DFT results

5-layer stack of MoS2 in AbA CaC AcA CaC AcA stacking, sites lettered from the bottom, anions in capitals by r2SCAN+rVV10 (remark: not checked against measurements) -> change in average atomic-site electrostatic potential from layer 1 to layer 2 (numbered from the bottom up) 62.2 mV, interlayer electron transfer from layer 1 up to layer 2 -1.80 ×10¹² cm⁻², change in average atomic-site electrostatic potential from layer 2 to layer 3 (numbered from the bottom up) 0.0 mV, interlayer electron transfer from layer 2 up to layer 3 0.03 ×10¹² cm⁻², change in average atomic-site electrostatic potential from layer 3 to layer 4 (numbered from the bottom up) -0.2 mV, interlayer electron transfer from layer 3 up to layer 4 0.00 ×10¹² cm⁻²
a 5-layer stack of WS2 in AbA CaC BcB CbC BcB stacking, sites lettered from the bottom, anions in capitals by DFT (LDA) (remark: not checked against measurements) -> change in average atomic-site electrostatic potential from layer 1 to layer 2 (numbered from the bottom up) 91.1 mV, change in average atomic-site electrostatic potential from layer 2 to layer 3 (numbered from the bottom up) 77.9 mV, change in average atomic-site electrostatic potential from layer 3 to layer 4 (numbered from the bottom up) -0.4 mV, change in average atomic-site electrostatic potential from layer 4 to layer 5 (numbered from the bottom up) -11.8 mV
5-layer stack of WSe2 in AbA CaC BcB CaC AbA stacking, sites lettered from the bottom, anions in capitals by HSE06 on r2SCAN+rVV10 geometries (remark: not checked against measurements) -> change in average atomic-site electrostatic potential from layer 1 to layer 2 (numbered from the bottom up) 52.2 mV, change in average atomic-site electrostatic potential from layer 2 to layer 3 (numbered from the bottom up) 45.2 mV, change in average atomic-site electrostatic potential from layer 3 to layer 4 (numbered from the bottom up) -45.2 mV, change in average atomic-site electrostatic potential from layer 4 to layer 5 (numbered from the bottom up) -52.2 mV
3-layer stack of BN in Ab Ca Ab stacking, sites lettered from the bottom, anions in capitals by HSE06 on r2SCAN+rVV10 geometries (remark: not checked against measurements) -> change in average atomic-site electrostatic potential from layer 1 to layer 2 (numbered from the bottom up) -88.2 mV, change in average atomic-site electrostatic potential from layer 2 to layer 3 (numbered from the bottom up) 88.2 mV